Formula; Space group; Method; Harmonic mean of the directional hole effective masses [m_0]; Largest local magnetic moment (spin contribution) [μB]
KCrO2; C2/m, #12; PBEsol+U; 2.689; 2.945